Computed values

| Formula | Symmetry | Functional | Magnetic moment per atom [Bohr magnetons per atom] |
|---|---|---|---|
| iridium nickel silicide (Ir2NiSi) | Pnma, No. 62 | PBE | 0.00 |
| Sb3 Si1 U5 | P63/mcm, No. 193 | PBE | 1.42 |
| lithium iron sulfide (LiFeS2) | R3, No. 146 | r²SCAN | 0.00 |
| Th2Pd2Sn | Cmmm | PBEsol | 0.00 |